First-principles data

Calculations on Sr2PtSO6 (C2/m) with GGA-PBEsol yield a B0 of 70 GPa.

Calculations on MgCoGeO₄ (Imma, orthorhombic) (-0.5% biaxial strain in the (010) plane) with GGA-PBEsol yield a computed lowest direct band-gap energy E_dir of 0.780 eV.

With GGA-PBE, we obtain for BeHgS₂ (P4/mmm, tetragonal) (remark: without LO-TO splitting) a highest optical phonon frequency at Γ of 335 cm⁻¹.

With PBE+U, we obtain for EuErLuO₄ (Pnma, orthorhombic) an enthalpy of formation of -3.80 eV per atom.

Calculations on Nb₂WMoS₈ (Pmm2, orthorhombic) (+3% uniaxial strain along [100]) with DFT-LDA (remark: doubtful) yield a DOS within ~0.4 eV of EF of 0.441 states/eV per atom.

With GGA-PBE, we obtain for TaSiC2 (P3m1) a DOS within ~0.4 eV of EF of 0.356 states/eV per atom.

Calculations on a two-dimensional crystal of NbWSe₄ with GFN1-xTB (tight binding) yield a DOS within ~0.2 eV of EF of 0.680 states/eV per atom.

With LDA (VWN), we obtain for ScYN2 (P3m1) (on the lattice of ScInN2) a me* of 0.61 m₀.

With PET-OMat-S (machine-learned potential), we obtain for FeCoNi₂ (P-3m1, trigonal) a B0 of 174 GPa.

Calculations on K2CuAs (Cmcm) (at 4.5 GPa) with GGA-PBE yield a me* of 0.36 m₀.

Calculations on In₃PAs₂ (Imm2, orthorhombic) with r2SCAN+rVV10 (remark: without LO-TO splitting) yield a highest optical phonon frequency at Γ of 315 cm⁻¹.

With r²SCAN, we obtain for CdSc2SnO6 (P-6m2) a mass density of 5.206 g/cm3, a ⟨dNN⟩ of 2.049 Å, a lattice parameter a of 3.539 Å, a c of 12.26 Å and an average distance from the Sc site to its 6 nearest neighbors of 2.247 Å.

With PBE+rVV10L, we obtain for VWO5 (Amm2) (remark: doubtful: it includes the strain energy of another functional's geometry) an enthalpy of formation of -2.20 eV per atom.

With PET-OMat-S (machine-learned potential), we obtain for VGeO4 (I41md) an elastic modulus C44 of 124.8 GPa, a polycrystalline Poisson's ratio ν (Hill average) of 0.272, a polycrystalline longitudinal sound velocity of 8.528 km s⁻¹, a transverse wave speed cT in a polycrystalline solid of 4.772 km s⁻¹ and a θD from the mean sound velocity of 733.8 K.

Calculations on Ge₃Si₂ (R3m, rhombohedral) (-2.4% biaxial strain in the (0001) plane) with PET-OMAD-S (machine-learned potential) yield a strain energy of 13.31 meV atom⁻¹ and a mean in-plane normal stress in the tension-positive convention of -4.273 GPa.

With rev-vdW-DF2, we obtain for Ni₂AsCl (P4mm, tetragonal) (on the lattice of Cu2AsCl) a ⟨dNN⟩ of 2.367 Å and an average distance from the Ni site to its 8 nearest neighbors of 2.451 Å.

Calculations on In₂O (Pn-3m, cubic) with revPBE yield a DOS within ~0.2 eV of EF of 0.538 states/eV per atom.

With GGA-PBEsol, we obtain for Ga2AlP2As (I-4m2) (remark: without LO-TO splitting) a highest optical phonon frequency at Γ of 430 cm⁻¹.

Calculations on AlBN₂ (P3m1, trigonal) (-3% biaxial strain in the (0001) plane) with r²SCAN yield a strain energy of 30.04 meV atom⁻¹ and a mean in-plane normal stress in the tension-positive convention of -19.85 GPa.

Calculations on Nb₂CuAl (Pmmm, orthorhombic) with rev-vdW-DF2 yield a volume of 16.0 Å³/atom.

With GGA-PBEsol, we obtain for Hf2ZrTiO8 (Pm) (-1.2% uniaxial strain along [001]) a me* of 2.57 m₀.

With DFT-LDA, we obtain for ZrSiO₄ (I4₁/amd, tetragonal) (-1.5% biaxial strain in the (001) plane) a computed lowest direct band-gap energy E_dir of 5.043 eV.

With optB88-vdW, we obtain for Ba₂ZrTiO₆ (Fm-3m, cubic) (-0.5% uniaxial strain along [001]) (remark: doubtful: it includes the strain energy of another functional's geometry) a strain energy of 1.906 meV atom⁻¹.

Calculations on Ta₂WPtSi₄ (Pm, monoclinic) (+1.5% uniaxial strain along [010]) with GGA-PBEsol yield a computed bandgap of 0.00 eV.